Computed values

Crystal; Symmetry; Case; Method; Density of states N(E) averaged over approximately E_F ± 0.2 eV [states/eV per atom]
Sc2Lu2Si3; P-6m2, no. 187; pressurized to 2 GPa; PW91; 0.732